{"compound": "Hf4PtCu", "space_group": "P4/mmm", "method": "r²SCAN", "ρ_ph(300 K) in the ab plane [μΩ·cm]": 31.59, "phonon-induced electrical resistivity in the c direction at room temperature [μΩ·cm]": 70.97, "electron-phonon coupling strength λ": 0.484, "mean free path of electrons at room temperature [nm]": 5.821}
{"compound": "La3CoAl3Si2", "space_group": "P-62m, #189", "method": "r²SCAN", "ρ_ph(300 K) in the ab plane [μΩ·cm]": 77.41, "phonon-induced electrical resistivity in the c direction at room temperature [μΩ·cm]": 50.89, "electron-phonon coupling strength λ": 0.308, "mean free path of electrons at room temperature [nm]": 5.493}
{"compound": "Lu2InS", "space_group": "R-3m", "method": "r²SCAN", "ρ_ph(300 K) in the ab plane [μΩ·cm]": 31.97, "phonon-induced electrical resistivity in the c direction at room temperature [μΩ·cm]": 38.84, "electron-phonon coupling strength λ": 0.452, "mean free path of electrons at room temperature [nm]": 5.566}
{"compound": "TiTaZn4", "space_group": "P4/mmm, #123", "system": "constrained to the TiVZn4 lattice", "method": "r²SCAN", "ρ_ph(300 K) in the ab plane [μΩ·cm]": 8.113, "phonon-induced electrical resistivity in the c direction at room temperature [μΩ·cm]": 20.94, "electron-phonon coupling strength λ": 0.275, "mean free path of electrons at room temperature [nm]": 12.79}